Computed values

At the DFT-r2SCAN level, Np3Ni4Ge4 (space group Immm) shows a computed band gap of 0.00 eV.
According to DFT-r2SCAN, silver hexafluorotantalate (space group No. 225) has a computed band gap of 3.99 eV.
At the DFT-HSE06 level, NbBeCsO4 (space group No. 173) shows a computed band gap of 6.15 eV.
According to DFT-HSE06, Si2O7B2 (space group No. 5) has a computed band gap of 7.78 eV.
According to DFT-r2SCAN, Cu2EuRbSe4 (space group No. 99) has a computed band gap of 0.00 eV.
According to DFT-r2SCAN, TiFeCsO4 (space group No. 216) has a computed band gap of 2.46 eV.
At the r2SCAN+rVV10 level, Ag6Te (space group No. 123) shows a computed band gap of 0.00 eV.
At the DFT-HSE06 level, NaAgC2N2 (space group No. 12) shows a computed band gap of 3.70 eV.
At the r2SCAN+rVV10 level, SnLa2Sb4 (space group No. 115) shows a computed band gap of 0.00 eV.
According to r2SCAN+rVV10, Pb2CsI5 (space group No. 140) has a computed band gap of 2.28 eV.
According to r2SCANh, GaTlO2 (space group No. 46) has a computed band gap of 3.36 eV.
At the DFT-HSE06 level, Ca3AsCl3 (space group No. 221) shows a computed band gap of 2.76 eV.